Relaxed structures from a DFT study of N on As's site at the Ga core of the Lomer edge dislocation in GaAs (F-43m)

They can include metastable forms and reference structures, such as a clean host or a free molecule. Learned potentials proposed many of the starting structures, and made any amorphous part.

The defect in the dipole's cell (As279Ga280N, charge +2), relaxed in r2SCAN:
560
Lattice="19.9079 -20.1493 -2.0116 19.9108 20.1493 1.9971 0 0 16.0337" pbc="T T T"
Ga 19.957 -18.003 -0.007
As 22.065 -16.58 -0.018
As 18.08 -16.508 -0.011
Ga 24.444 -12.295 -0.009
Ga 20.448 -12.249 -0.011
Ga 16.55 -12.129 -0.01
Ga 12.639 -11.968 -0.009
As 26.524 -10.9 -0.012
As 22.464 -10.82 -0.009
As 10.623 -10.661 -0.007
As 14.64 -10.659 -0.01
As 18.538 -10.746 -0.01
Ga 8.616 -6.663 -0.004
Ga 12.58 -6.64 -0.01
Ga 16.496 -6.544 -0.01
Ga 20.378 -6.476 -0.009
Ga 24.387 -6.477 -0.01
Ga 28.472 -6.391 -0.011
Ga 32.576 -6.392 -0.01
As 10.593 -5.325 -0.005
As 6.708 -5.22 -0.001
As 14.496 -5.198 -0.007
As 18.362 -5.029 -0.008
As 22.327 -5.029 -0.009
As 26.363 -4.982 -0.01
As 34.681 -4.985 -0.012
As 30.524 -4.864 -0.011
Ga 4.95 -1.239 -0.001
Ga 11.738 -1.134 -0.001
Ga 1.471 -0.776 -0.001
Ga 9.275 -0.818 -0.003
Ga 15.677 -0.807 -0.005
Ga 19.705 -0.742 -0.007
Ga 23.744 -0.702 -0.009
Ga 37.3 -0.707 -0.015
Ga 27.833 -0.624 -0.01
Ga 33.226 -0.623 -0.013
Ga 8.263 1.773 1.648
Ga 10.519 -3.926 1.945
As 8.716 -2.359 1.92
As 6.314 3.38 1.932
As 19.546 -19.402 1.995
Ga 22.273 -15.151 1.986
Ga 18.298 -15.09 1.993
As 24.384 -13.784 1.971
As 20.341 -13.677 1.99
As 16.483 -13.507 1.994
Ga 18.537 -9.352 1.994
Ga 22.466 -9.375 1.994
Ga 26.509 -9.41 1.992
Ga 10.617 -9.318 1.996
Ga 14.626 -9.311 1.993
As 8.61 -8.002 2.002
As 12.621 -7.988 1.992
As 16.581 -7.916 1.993
As 20.481 -7.9 1.995
As 24.474 -7.939 1.994
As 28.516 -7.888 1.994
Ga 6.854 -3.846 1.988
Ga 14.343 -3.822 1.982
Ga 18.157 -3.619 1.996
Ga 22.139 -3.6 1.996
Ga 26.23 -3.528 1.994
Ga 34.812 -3.53 1.993
Ga 30.525 -3.371 1.994
As 12.394 -2.46 1.977
As 16.105 -2.202 1.998
As 20.053 -2.147 1.997
As 24.068 -2.12 1.996
As 36.968 -2.122 1.992
As 28.229 -2.027 1.994
As 32.819 -2.025 1.992
Ga 13.049 1.933 1.995
Ga 4.093 2.095 2.018
Ga 17.189 2.095 2.001
Ga 21.207 2.142 1.998
Ga 25.145 2.204 1.996
Ga 35.928 2.209 1.989
Ga 28.803 2.684 1.992
Ga 32.269 2.686 1.991
As 10.673 3.097 1.985
As 15.017 3.458 2.007
As 19.115 3.576 2.003
As 23.085 3.637 1.999
As 26.782 3.938 1.993
As 34.29 3.941 1.989
As 30.535 4.284 1.991
Ga 8.613 7.695 1.993
Ga 12.646 7.715 2.005
Ga 16.709 7.852 2.004
Ga 20.702 7.891 2.002
Ga 24.6 8.011 1.996
Ga 28.518 8.178 1.992
As 10.623 9.229 2.001
As 14.637 9.258 2.004
As 18.687 9.321 2.003
As 22.612 9.393 2
As 26.512 9.48 1.995
Ga 20.732 13.638 2
Ga 24.624 13.579 1.998
Ga 16.745 13.665 2.001
As 18.799 15.106 1.998
As 22.74 15.07 1.998
As 5.011 -2.332 2.114
As 7.754 0.56 3.862
Ga 19.947 -18 4
As 22.042 -16.567 3.996
As 18.073 -16.504 3.999
Ga 20.45 -12.252 3.995
Ga 24.454 -12.319 3.983
Ga 16.551 -12.129 3.998
Ga 12.639 -11.967 4
As 26.522 -10.906 3.994
As 22.473 -10.834 3.99
As 10.624 -10.658 4.002
As 14.641 -10.659 3.997
As 18.541 -10.748 3.997
Ga 8.626 -6.652 4.002
Ga 12.566 -6.62 3.978
Ga 16.494 -6.542 3.992
Ga 20.38 -6.48 4.001
Ga 24.388 -6.48 3.999
Ga 28.472 -6.393 3.999
Ga 32.576 -6.392 3.999
As 10.586 -5.287 3.959
As 6.724 -5.205 4
As 14.495 -5.192 3.988
As 18.365 -5.032 4
As 22.329 -5.031 4
As 26.364 -4.983 3.999
As 34.683 -4.984 3.998
As 30.525 -4.865 3.998
Ga 9.36 -1.229 4.001
Ga 11.798 -1.221 4.002
Ga 5.565 -0.78 4.01
Ga 15.67 -0.812 4.002
Ga 1.522 -0.749 4.009
Ga 19.702 -0.743 4.001
Ga 23.743 -0.702 4
Ga 37.313 -0.701 3.994
Ga 27.832 -0.624 3.998
Ga 33.23 -0.622 3.996
As 13.483 0.528 4
As 3.663 0.692 4.006
As 17.566 0.69 4.005
As 21.601 0.743 4.002
As 25.636 0.817 4.001
As 35.426 0.823 3.993
As 29.291 1.347 3.996
As 31.777 1.349 3.996
Ga 10.647 4.613 3.985
Ga 6.45 4.842 3.963
Ga 14.836 4.9 4.008
Ga 18.889 4.999 4.007
Ga 22.861 5.051 4.003
Ga 26.691 5.309 3.998
Ga 34.382 5.314 3.994
Ga 30.537 5.583 3.995
As 8.604 6.183 3.994
As 12.666 6.205 4.006
As 16.802 6.398 4.011
As 20.822 6.469 4.007
As 24.677 6.635 4.001
As 28.527 6.846 3.997
As 32.544 6.848 3.993
Ga 10.619 10.731 4.005
Ga 14.638 10.744 4.008
Ga 18.672 10.762 4.009
Ga 22.602 10.783 4.006
Ga 26.512 10.824 4
As 16.67 12.208 4.008
As 20.652 12.228 4.01
As 24.557 12.216 4.004
As 12.628 12.261 4.006
Ga 22.871 16.43 4.036
Ga 18.972 16.535 4.005
As 21.05 17.982 4.01
Ga 8.179 1.9 5.947
As 19.547 -19.402 6.004
Ga 18.292 -15.087 6.004
Ga 22.259 -15.146 6.003
As 24.355 -13.756 6.002
As 20.332 -13.671 6.003
As 16.478 -13.503 6.006
Ga 18.538 -9.353 6
Ga 22.475 -9.391 6.002
Ga 26.508 -9.417 6.002
Ga 10.621 -9.312 6.003
Ga 14.623 -9.303 5.994
As 8.615 -7.994 6.007
As 12.618 -7.973 5.987
As 16.582 -7.914 5.998
As 20.489 -7.909 6.002
As 24.475 -7.943 6.002
As 28.515 -7.892 6.002
Ga 10.586 -4.01 5.998
Ga 6.829 -3.853 6.013
Ga 14.375 -3.846 6.001
Ga 18.166 -3.621 6.003
Ga 22.144 -3.601 6.003
Ga 26.232 -3.528 6.002
Ga 34.823 -3.527 6.001
Ga 30.529 -3.371 6.002
As 8.769 -2.493 6.01
As 12.428 -2.498 6.007
As 5.112 -2.202 6.002
As 16.115 -2.205 6.006
As 20.059 -2.147 6.005
As 24.07 -2.12 6.004
As 36.983 -2.119 5.999
As 28.231 -2.027 6.002
As 32.826 -2.025 6
Ga 13.036 1.901 6.007
Ga 4.051 2.097 6.012
Ga 17.179 2.091 6.009
Ga 21.202 2.142 6.006
Ga 25.142 2.204 6.005
Ga 35.925 2.21 5.997
Ga 28.802 2.684 6
Ga 32.267 2.687 6
As 10.622 3.093 5.999
As 14.994 3.449 6.013
As 6.241 3.452 6
As 19.106 3.574 6.011
As 23.081 3.636 6.008
As 26.78 3.938 6.002
As 34.287 3.942 5.999
As 30.533 4.285 6
Ga 8.608 7.691 6.002
Ga 12.637 7.703 6.011
Ga 16.706 7.851 6.014
Ga 20.701 7.891 6.011
Ga 24.601 8.011 6.005
Ga 28.519 8.179 6
As 10.62 9.223 6.008
As 14.631 9.252 6.012
As 18.685 9.32 6.015
As 22.611 9.391 6.01
As 26.512 9.481 6.005
Ga 20.734 13.638 6.023
Ga 24.639 13.59 6.002
Ga 16.749 13.668 6.011
As 18.804 15.109 6.012
As 22.744 15.066 6.045
Ga 19.947 -18.001 8.008
As 22.042 -16.567 8.009
As 18.073 -16.505 8.008
Ga 24.453 -12.319 8.021
Ga 20.447 -12.25 8.01
Ga 16.544 -12.12 8.008
Ga 12.64 -11.963 8.008
As 26.521 -10.906 8.011
As 22.472 -10.834 8.013
As 10.626 -10.653 8.01
As 18.538 -10.743 8.009
As 14.635 -10.644 8.007
Ga 8.623 -6.655 8.012
Ga 12.592 -6.652 8.006
Ga 16.505 -6.55 8.006
Ga 20.384 -6.481 8.005
Ga 24.391 -6.481 8.006
Ga 28.474 -6.393 8.006
Ga 32.58 -6.391 8.005
As 10.613 -5.335 8.012
As 6.715 -5.214 8.016
As 14.508 -5.206 8.009
As 18.37 -5.033 8.007
As 22.331 -5.031 8.007
As 26.366 -4.983 8.006
As 34.689 -4.983 8.004
As 30.527 -4.864 8.005
Ga 9.385 -1.219 8.013
Ga 11.819 -1.234 8.015
Ga 5.554 -0.816 8.015
Ga 15.678 -0.819 8.011
Ga 1.532 -0.739 8.015
Ga 19.703 -0.744 8.009
Ga 23.744 -0.702 8.008
Ga 37.317 -0.699 8.002
Ga 27.833 -0.624 8.006
Ga 33.232 -0.622 8.004
As 7.744 0.544 8.013
As 13.488 0.523 8.019
As 3.672 0.692 8.015
As 17.567 0.69 8.014
As 21.601 0.743 8.011
As 25.636 0.817 8.009
As 35.428 0.822 8.001
As 29.29 1.347 8.004
As 31.777 1.349 8.004
Ga 10.617 4.61 8.014
Ga 6.412 4.893 8.014
Ga 14.825 4.893 8.017
Ga 18.885 4.997 8.015
Ga 22.859 5.051 8.011
Ga 26.691 5.31 8.006
Ga 34.379 5.315 8.002
Ga 30.536 5.584 8.004
As 8.588 6.192 8.014
As 12.651 6.195 8.015
As 16.794 6.391 8.017
As 20.819 6.467 8.016
As 24.676 6.635 8.01
As 28.527 6.847 8.005
As 32.542 6.85 8.002
Ga 10.617 10.727 8.014
Ga 14.638 10.742 8.015
Ga 18.674 10.763 8.02
Ga 22.609 10.787 8.011
Ga 26.517 10.829 8.007
As 16.671 12.208 8.015
As 20.656 12.228 8.025
As 24.564 12.222 8.009
As 12.628 12.258 8.014
Ga 18.998 16.548 8.011
Ga 22.968 16.53 8.012
As 21.079 18 8.011
As 19.546 -19.403 10.013
Ga 22.272 -15.15 10.019
Ga 18.297 -15.088 10.011
As 24.383 -13.784 10.033
As 20.34 -13.675 10.014
As 16.481 -13.504 10.01
Ga 22.465 -9.375 10.01
Ga 26.509 -9.41 10.012
Ga 10.62 -9.312 10.015
Ga 14.621 -9.302 10.018
Ga 18.535 -9.35 10.013
As 8.615 -7.994 10.02
As 12.617 -7.972 10.029
As 16.579 -7.912 10.017
As 20.481 -7.9 10.011
As 24.474 -7.939 10.011
As 28.517 -7.889 10.01
Ga 10.586 -4.01 10.022
Ga 6.829 -3.853 10.021
Ga 14.375 -3.846 10.014
Ga 18.166 -3.622 10.012
Ga 22.143 -3.601 10.011
Ga 26.232 -3.528 10.01
Ga 34.823 -3.527 10.008
Ga 30.529 -3.371 10.009
As 8.77 -2.492 10.013
As 12.427 -2.498 10.028
As 5.112 -2.202 10.029
As 16.116 -2.205 10.018
As 20.059 -2.147 10.014
As 24.07 -2.12 10.012
As 36.983 -2.119 10.006
As 28.231 -2.027 10.01
As 32.826 -2.025 10.007
Ga 13.035 1.9 10.026
Ga 4.051 2.096 10.018
Ga 17.179 2.091 10.018
Ga 21.202 2.141 10.014
Ga 25.142 2.204 10.013
Ga 35.925 2.21 10.005
Ga 28.802 2.684 10.009
Ga 32.267 2.687 10.007
As 10.622 3.093 10.03
As 14.994 3.449 10.024
As 6.241 3.452 10.026
As 19.106 3.573 10.02
As 23.081 3.635 10.016
As 26.78 3.937 10.01
As 34.287 3.942 10.006
As 30.533 4.285 10.008
Ga 8.607 7.691 10.026
Ga 12.637 7.703 10.018
Ga 16.704 7.847 10.019
Ga 20.705 7.892 10.018
Ga 24.604 8.013 10.013
Ga 28.522 8.182 10.008
As 10.619 9.223 10.02
As 14.631 9.251 10.017
As 18.683 9.314 10.019
As 22.616 9.394 10.016
As 26.516 9.484 10.012
Ga 24.633 13.588 10.015
Ga 16.757 13.671 10.016
Ga 20.763 13.671 10.016
As 18.814 15.117 10.015
As 22.779 15.114 10.014
Ga 8.179 1.9 10.08
Ga 19.956 -18.003 12.014
As 22.064 -16.579 12.023
As 18.08 -16.507 12.015
Ga 24.444 -12.295 12.013
Ga 20.448 -12.248 12.016
Ga 16.55 -12.128 12.016
Ga 12.639 -11.967 12.017
As 26.524 -10.9 12.016
As 22.464 -10.82 12.013
As 10.624 -10.658 12.018
As 14.64 -10.658 12.016
As 18.538 -10.745 12.016
Ga 8.626 -6.653 12.023
Ga 12.565 -6.62 12.036
Ga 16.493 -6.541 12.021
Ga 20.378 -6.477 12.016
Ga 24.388 -6.478 12.015
Ga 28.473 -6.391 12.014
Ga 32.578 -6.391 12.013
As 6.724 -5.205 12.033
As 14.494 -5.191 12.031
As 18.363 -5.03 12.018
As 22.328 -5.029 12.016
As 26.364 -4.982 12.015
As 34.684 -4.984 12.012
As 30.526 -4.864 12.014
Ga 9.36 -1.23 12.025
Ga 11.798 -1.223 12.029
Ga 5.566 -0.78 12.02
Ga 15.67 -0.813 12.02
Ga 1.522 -0.749 12.022
Ga 19.702 -0.744 12.018
Ga 23.743 -0.703 12.016
Ga 37.313 -0.701 12.01
Ga 27.833 -0.624 12.014
Ga 33.23 -0.623 12.012
As 13.483 0.527 12.038
As 3.663 0.692 12.024
As 17.566 0.69 12.023
As 21.601 0.742 12.019
As 25.636 0.817 12.017
As 35.426 0.823 12.009
As 29.291 1.346 12.013
As 31.777 1.349 12.012
Ga 10.647 4.613 12.043
Ga 14.835 4.898 12.025
Ga 18.89 4.998 12.022
Ga 22.862 5.051 12.019
Ga 26.692 5.31 12.014
Ga 34.381 5.315 12.01
Ga 30.537 5.584 12.011
As 8.604 6.183 12.034
As 12.665 6.204 12.024
As 16.801 6.395 12.024
As 20.823 6.468 12.022
As 24.678 6.635 12.016
As 28.528 6.847 12.012
As 32.544 6.85 12.009
Ga 10.62 10.731 12.022
Ga 14.64 10.745 12.019
Ga 18.674 10.763 12.016
Ga 22.609 10.787 12.021
Ga 26.517 10.829 12.016
As 16.673 12.209 12.018
As 20.657 12.228 12.007
As 24.564 12.222 12.021
As 12.629 12.261 12.021
Ga 18.998 16.547 12.018
Ga 22.969 16.53 12.017
As 21.079 18 12.015
As 10.586 -5.287 12.064
Ga 6.45 4.842 12.064
As 7.755 0.56 12.164
As 5.012 -2.332 13.917
As 19.528 -19.399 14.02
Ga 18.296 -15.089 14.019
Ga 22.268 -15.143 14.019
As 20.336 -13.674 14.019
As 24.353 -13.741 14.019
As 16.481 -13.507 14.02
Ga 18.537 -9.351 14.02
Ga 22.467 -9.375 14.019
Ga 26.509 -9.408 14.019
Ga 10.617 -9.318 14.023
Ga 14.626 -9.31 14.02
As 8.61 -8.001 14.025
As 12.62 -7.988 14.024
As 16.581 -7.916 14.022
As 20.481 -7.899 14.02
As 24.474 -7.937 14.019
As 28.516 -7.888 14.019
Ga 6.855 -3.847 14.045
Ga 14.343 -3.821 14.033
Ga 18.156 -3.618 14.021
Ga 22.139 -3.599 14.02
Ga 26.23 -3.527 14.019
Ga 34.813 -3.53 14.017
Ga 30.525 -3.371 14.018
As 16.104 -2.201 14.027
As 20.053 -2.147 14.023
As 24.068 -2.12 14.02
As 36.968 -2.122 14.013
As 28.23 -2.027 14.019
As 32.82 -2.025 14.016
Ga 13.048 1.931 14.038
Ga 4.092 2.095 14.011
Ga 17.189 2.094 14.026
Ga 21.207 2.141 14.023
Ga 25.145 2.204 14.021
Ga 35.928 2.209 14.013
Ga 28.804 2.685 14.017
Ga 32.269 2.686 14.015
As 10.673 3.096 14.044
As 15.016 3.456 14.031
As 19.115 3.575 14.028
As 23.085 3.636 14.024
As 26.782 3.938 14.018
As 34.29 3.941 14.014
As 30.535 4.284 14.015
Ga 8.613 7.695 14.035
Ga 12.646 7.715 14.024
Ga 16.709 7.852 14.026
Ga 20.703 7.891 14.025
Ga 24.602 8.011 14.02
Ga 28.519 8.179 14.016
As 10.623 9.228 14.027
As 14.637 9.258 14.024
As 18.687 9.321 14.024
As 22.613 9.392 14.023
As 26.513 9.481 14.019
Ga 20.735 13.638 14.009
Ga 24.64 13.59 14.027
Ga 16.749 13.667 14.023
As 18.804 15.109 14.018
As 22.744 15.065 13.984
Ga 10.519 -3.927 14.074
As 12.394 -2.46 14.062
As 8.717 -2.36 14.105
As 6.314 3.38 14.094
Ga 8.264 1.773 14.379
As 13.508 0.54 16.037
As 3.635 0.714 16.032
As 17.574 0.692 16.031
As 21.604 0.743 16.028
N 8.277 0.831 16.03
As 25.637 0.817 16.025
As 35.421 0.824 16.018
As 29.291 1.347 16.021
As 31.776 1.35 16.02
Ga 10.686 4.628 16.031
Ga 6.402 4.905 16.03
Ga 14.844 4.902 16.033
Ga 18.893 4.999 16.031
Ga 22.862 5.051 16.027
Ga 26.691 5.309 16.022
Ga 34.381 5.313 16.018
Ga 30.537 5.583 16.02
As 8.605 6.184 16.031
As 12.682 6.223 16.032
As 16.808 6.4 16.033
As 20.825 6.469 16.031
As 24.678 6.635 16.025
As 28.527 6.846 16.021
As 32.543 6.848 16.018
Ga 10.621 10.733 16.03
Ga 14.639 10.745 16.03
Ga 18.673 10.762 16.029
Ga 22.602 10.783 16.027
Ga 26.512 10.824 16.023
As 16.671 12.208 16.028
As 20.653 12.229 16.023
As 24.558 12.216 16.026
As 12.629 12.262 16.03
Ga 22.872 16.43 15.993
Ga 18.972 16.534 16.025
As 21.05 17.982 16.016
